HfZr3P4 (Pm-3m) by PET-OMAD-S (machine-learned potential) => lowest Γ-point phonon frequency excluding acoustic modes (imaginary reported as negative) 71.75 1/cm